Simulation summary

Crystal	Space group	Case	Functional	Result	measured
ordered La3In0.5Ga0.5	No. 123	pair: Ga In	a learned potential	cost of the cheapest exchange of two atoms by a learned potential, in cells that it relaxed and DFT didn't 0.01 eV; height of the lowest other order in the smallest cells, or in any if it lies clearly below the crystal, by a learned potential, in cells that it relaxed and DFT didn't 0.0 meV per atom	-
Ba2AgS2I2	No. 139	-	r2SCAN+rVV10	formation energy -1.7 eV per atom	-
Li6MgO4	R-3m	-	r2SCAN meta-GGA	magnetic moment 0.0 μB per atom	-
monoclinic AlNbO4	-	-	r2SCAN, of the electrons alone	birefringence 0.120; refractive index 1.975	-
SrLaGaO4	I4mm	-	r2SCAN meta-GGA	electronic permittivity 4.21; lowest optical vibration at Γ 100 cm⁻¹; highest vibration at Γ, with the longitudinal shift 698 cm⁻¹; lowest polar vibration 100 cm⁻¹; static birefringence 0.87	SrLaGaO4 (tetragonal, I4/mmm): electronic permittivity 4.02 (along c, infrared reflectance)
lithium phosphide (LiP)	No. 154	gap: HSE06, wavelength: 589, thickness: 500	r2SCAN+D4 with independent particles and HSE06's gap, at long wavelengths	long-wave refractive index by independent particles 3.44; long-wave birefringence by independent particles 0.838	-
LiMgBO3	No. 15	-	G0W0@r2SCAN	least direct gap by G0W0 from r2SCAN 8.51 eV; excess of the least direct gap over the band gap by G0W0 from r2SCAN 0.06 eV	-
barium calcium hydride (BaCa2H6)	No. 189	-	r2SCAN meta-GGA	formation energy -0.6 eV per atom	-